According to vdW-DF, ZnTiCl6 (space group Fm-3m) has an incompressibility of 35 GPa.